DFT results

When Mg4CdZnO6 (P2/m, no. 10) is calculated with PBEsol+D3(BJ), the electron effective mass is 0.29 m_e. When Mn2CdHgS3Se (Pm, no. 6) is calculated with r²SCAN (remark: not the ground state), the electron effective mass is 0.10 m_e. When NaAg3SnSe4 (P-43m) is calculated with MS1 (remark: doubtful), the electron effective mass is 0.28 m_e. When MgCdZnO3 (Imm2, no. 44) is calculated with optPBE-vdW, the electron effective mass is 0.19 m_e. We ran GLLB-SC on Hf2ZrS3Se3 (P3m1, no. 156) and found that its electron effective mass is 0.62 m_e. When MgPb2S3 (Immm) is calculated with r²SCAN, the electron effective mass is 0.27 m_e. When Cu2HgTiSe4 (I-42m, no. 121) is calculated with HSE (remark: doubtful), the electron effective mass is 0.64 m_e. We ran GGA-PBEsol on Na2Cu2ZrO4 (C2/m, no. 12) and found that its electron effective mass is 0.61 m_e. We ran DFT-LDA on La2PbSnO6 (R-3) and found that its electron effective mass is 0.89 m_e. When LiAgGa2S4 (I-4, no. 82) is calculated with TASK, the electron effective mass is 0.34 m_e. We ran TASK on SnTiSiGeO7 (P1, no. 1) (remark: doubtful) and found that its electron effective mass is 4.33 m_e. We ran GGA-PBEsol on NaBiHf2O6 (R3, no. 146) and found that its electron effective mass is 0.58 m_e. We ran DFT-LDA on TiAuIn (F-43m, no. 216) and found that its electron effective mass is 0.56 m_e. When KInS2 (R3m, no. 160) is calculated with SCAN (remark: doubtful), the electron effective mass is 0.24 m_e. When Zn6SSe5 (P3m1) is calculated with r²SCAN, the electron effective mass is 0.14 m_e. We ran HISS on Au2GeSSe2 (Cmc21) and found that its electron effective mass is 0.74 m_e. When MoSnO4 (P213) is calculated with HSE, the electron effective mass is 5.38 m_e. When 2H-CuAlO2 (P63/mmc, no. 194) is calculated with DFT-LDA, the electron effective mass is 0.70 m_e. When BaBiAsB2O7 (R3, no. 146) is calculated with MS-PBEl, the electron effective mass is 0.74 m_e. When NaAlGeO4 (I-4) is calculated with r²SCAN, the electron effective mass is 0.45 m_e. When BiRhCl6 (C2, no. 5) is calculated with rVV10, the electron effective mass is 1.45 m_e. When InGa2SbAs2 (Imm2, no. 44) is calculated with HSE, the electron effective mass is 0.03 m_e. When Ca6S5 (C2/m, no. 12) is calculated with optB88-vdW (remark: doubtful), the electron effective mass is 0.63 m_e. When Y3GaAl2N6 (P3m1, no. 156) is calculated with GGA-PBEsol, the electron effective mass is 0.26 m_e.